Calculated properties

Formula	Symmetry	Case	Functional	Result
Cu$_{2}$HgTiTe$_{4}$	P$\bar{4}$2m, no. 111	temperature: 900, bands: hse06, carriers: electrons, doping: 19	AMSET without the carriers' screening of phonons (r²SCAN's bands fitted to HSE06's, with spin-orbit coupling)	mobility of electrons at 900 K by AMSET 29 cm²/(V s); mobility of electrons at 900 K by AMSET along the second-best axis 38 cm²/(V s); share of polar phonons in the pure crystal's scattering of electrons at 900 K 92 %; rate at which polar phonons scatter electrons in the pure crystal at 900 K 90.3 per ps; mobility with 10¹⁹ electrons per cm³ at 900 K by AMSET 23 cm²/(V s); conductivity with 10¹⁹ electrons per cm³ at 900 K by AMSET 38 S/cm
AgCu$_{2}$Sc$_{3}$Se$_{6}$	C2/m, no. 12	-	AMSET without the carriers' screening of phonons (r²SCAN's bands fitted to HSE06's, with spin-orbit coupling)	mobility of electrons at 900 K by AMSET 6 cm²/(V s); peak power factor with electrons at 900 K by AMSET 16.1 μW/(cm K²); Seebeck coefficient with 10¹⁹ electrons per cm³ at 900 K by AMSET -517 μV/K; peak figure of merit with electrons at 900 K for an assumed lattice 0.92; mobility of electrons at 900 K by AMSET along the second-best axis 7 cm²/(V s); rate at which polar phonons scatter electrons in the pure crystal at 900 K 290.2 per ps
BiO2	C2/c	-	AMSET without the carriers' screening of phonons (r²SCAN's bands fitted to HSE06's, with spin-orbit coupling)	mobility of electrons at 900 K by AMSET 3 cm²/(V s); peak power factor with electrons at 900 K by AMSET 4.1 μW/(cm K²); Seebeck coefficient with 10¹⁹ electrons per cm³ at 900 K by AMSET -448 μV/K; peak figure of merit with electrons at 900 K for an assumed lattice 0.30; mobility of electrons at 900 K by AMSET along the second-best axis 3 cm²/(V s); rate at which polar phonons scatter electrons in the pure crystal at 900 K 561.1 per ps
Ag$_{2}$AuSn$_{5}$P$_{6}$	Cm, no. 8	-	AMSET without the carriers' screening of phonons (r²SCAN's bands fitted to HSE06's, with spin-orbit coupling)	mobility of electrons at 900 K by AMSET 96 cm²/(V s); peak power factor with electrons at 900 K by AMSET 38.1 μW/(cm K²); Seebeck coefficient with 10¹⁹ electrons per cm³ at 900 K by AMSET -387 μV/K; peak figure of merit with electrons at 900 K for an assumed lattice 2.00; mobility of electrons at 900 K by AMSET along the second-best axis 90 cm²/(V s); rate at which polar phonons scatter electrons in the pure crystal at 900 K 47.3 per ps
BaLa2ZnTe5	I4/mcm	temperature: 900, bands: hse06, carriers: electrons, doping: 19	AMSET without the carriers' screening of phonons (r²SCAN's bands fitted to HSE06's, with spin-orbit coupling)	mobility of electrons at 900 K by AMSET 8 cm²/(V s); mobility of electrons at 900 K by AMSET along the second-best axis 10 cm²/(V s); share of polar phonons in the pure crystal's scattering of electrons at 900 K 98 %; rate at which polar phonons scatter electrons in the pure crystal at 900 K 418.2 per ps; mobility with 10¹⁹ electrons per cm³ at 900 K by AMSET 7 cm²/(V s); conductivity with 10¹⁹ electrons per cm³ at 900 K by AMSET 12 S/cm
Ca$_{2}$BiVO$_{6}$	Cmc2$_{1}$, no. 36	-	AMSET without the carriers' screening of phonons (r²SCAN's bands fitted to HSE06's, with spin-orbit coupling)	mobility of electrons at 900 K by AMSET 0.0 cm²/(V s); peak power factor with electrons at 900 K by AMSET 0.8 μW/(cm K²); Seebeck coefficient with 10¹⁹ electrons per cm³ at 900 K by AMSET -512 μV/K; peak figure of merit with electrons at 900 K for an assumed lattice 0.07; mobility of electrons at 900 K by AMSET along the second-best axis 1 cm²/(V s); rate at which polar phonons scatter electrons in the pure crystal at 900 K 854.6 per ps
Cs4HgGa12Sb6P4	I-42m	-	AMSET without the carriers' screening of phonons (r²SCAN's bands fitted to HSE06's, with spin-orbit coupling)	mobility of electrons at 900 K by AMSET 51 cm²/(V s); peak power factor with electrons at 900 K by AMSET 42.0 μW/(cm K²); Seebeck coefficient with 10¹⁹ electrons per cm³ at 900 K by AMSET -441 μV/K; peak figure of merit with electrons at 900 K for an assumed lattice 1.99; mobility of electrons at 900 K by AMSET along the second-best axis 53 cm²/(V s); rate at which polar phonons scatter electrons in the pure crystal at 900 K 65.6 per ps